alpha-Ti (space group P63/mmc), +0.8% biaxial strain in the (0001) plane
functional: PET-MAD-S 1.6 (machine-learned potential)
remark: without LO-TO splitting
ω_max(Γ): 193 cm-1

cubic AlCoMoTi (space group F-43m)
functional: DFT-PBE
remark: without LO-TO splitting
ω_max(Γ): 319 cm-1

trigonal Nb4BPO2 (space group P-3m1)
functional: SevenNet-l3i5 (machine-learned potential)
remark: without LO-TO splitting
ω_max(Γ): 779 cm-1

In7P4As3 (space group Cm)
functional: PET-MAD-S 1.6 (machine-learned potential)
remark: without LO-TO splitting
ω_max(Γ): 323 cm-1